Computed values

Compound & Case & Method & Remark & Result \\
\hline
densified a-SiO$_2$ & one NO molecule, at the limiting constriction of one model cell, a ring with 8 Si and 8 O, centered 1.93 Å from the closest atom of the gas-free glass, tightest contact O–O at 2.39 Å & r2SCAN on r2SCAN+rVV10 geometries & not checked against measurements; the glass is a bond-switching model; the search can miss sites where the gas takes an electron or reacts & barrier to permeation (highest point of the easiest path through the glass, relative to the free gas) 1.18 eV; barrier to diffusion (highest point of the easiest path through the glass, relative to the lowest site) 1.28 eV \\
amorphous organosilicate dielectric (SiCOH) averaging 0.67 methyl groups per silicon atom (simulated as Si$_{27}$C$_{18}$O$_{45}$H$_{54}$) & one Ar atom & PBE0-D3(BJ) on r2SCAN+rVV10 geometries & not checked against measurements; the glass is a bond-switching model; in some cells what the saddle joins is unconfirmed, or the top is approximate, as no saddle converged & barrier to permeation (highest point of the easiest path through the glass, relative to the free gas, median over 5 cells) 0.19 eV; barrier to diffusion (highest point of the easiest path through the glass, relative to the lowest site, median over 5 cells) 0.37 eV \\